First-principles data

| formula | space group | case | method | remark | result |
|---|---|---|---|---|---|
| WMo5Al2 | P-4m2 | v_Mo[0] defect (site 1 of 2), 32 atoms per supercell, pure elements as reference | HSE06 | doubtful: it includes the strain energy of another functional's geometry | defect formation enthalpy ΔHf 3.9 eV |
| InRhF6 | C2/m | - | HSE06+D3 | - | mean spacing of neighbouring layers 4.221 angstrom |
| Ru4Rh3 | P63/m | v_Ru[0] defect (next to 5 Rh and 7 Ru), 28-atom supercell | r²SCAN+SOC | - | near-Fermi-level density of states (DOS, window half-width ≈ 0.4 eV) 1.024 states/eV per atom |
| MgZr6Sn | P-6m2 | v_Zr[0] defect (site 1 of 2), 24 atoms per supercell, pure elements as reference | PBEsol | - | defect formation enthalpy ΔHf 2.2 eV |
| GaAlIn4P3Sb3 | Pmm2 | - | TM | - | volume 28 Å³/atom |
| Rh2Sn3(11-20) | P63/mmc | 8.3 Å thick film | vdW-DF3-opt1 | - | calculated bandgap energy 0.0 eV |
| TiWRh3Co3 | P-4m2 | W_Co[0] defect (next to 2 Co, 6 Rh, 2 Ti and 2 W), 32-atom supercell | r2SCAN | - | average outward relaxation of the first-neighbor shell around the defect 0.044 angstrom; displacement d_max of the most displaced host atom 0.082 angstrom |
| Hf3Zr4CN6 | P1 | B_N defect (site 1 of 6), 1 of 12 replaced | PBEsol | - | near-Fermi-level density of states (DOS, window half-width ≈ 0.4 eV) 0.281 states/eV per atom |
| ScRuIn | P-62m | - | PET-MAD-S 1.6 (machine-learned potential) | - | GH 20.55 GPa; Young's modulus (Voigt–Reuss–Hill average) 58.20 GPa; elastic stiffness coefficient c11 146.6 GPa; elastic stiffness coefficient c12 132.5 GPa; elastic stiffness coefficient c13 88.82 GPa; elastic stiffness coefficient c33 137.9 GPa |
| MnAlSi(001) | P4/nmm | 17.1 Å thick film | r2SCAN | doubtful | surface energy γ 1.7 J/m^2 |
| Hf3VS4Se4 | Pm | P_Se defect (site 3 of 4), with 12.5% phosphorus | PBEsol+DMFT | - | long-time d-shell moment in the paramagnet (maximum over sites) 0.671 Bohr magnetons; max. d-shell μ_inst 1.869 Bohr magnetons |
| Ca6PdBi2(10-10) | P-62m | 7.2 Å thick film | PET-OMat-S (machine-learned potential) | - | surface energy γ 0.5 J/m^2 |